{"formula": "monoclinic HfO₂", "sg": "P2₁/c, No. 14", "case": "Sr–W complex (Sr_Hf–W_Hf), most favourable atomic arrangement for each defect charge", "xc": "HSE06 hybrid DFT", "remark": "not checked against measurements", "relaxation volume (charge state -2, electron reservoir at the VBM) [Å^3]": 11.8, "defect relaxation volume in charge state -2 at E_F = E_CBM [Å^3]": 11.7}